Crystal & Symmetry & Theory & Remark & Formation energy referenced to the Cm phases of GaAlO3 and GaInO3 [meV atom⁻¹] \\
\hline
gallium aluminum indium oxide (Ga2AlInO6) & Cm & PBEsol+D3(BJ) & doubtful: it includes the strain energy of another functional's geometry & -11.34 \\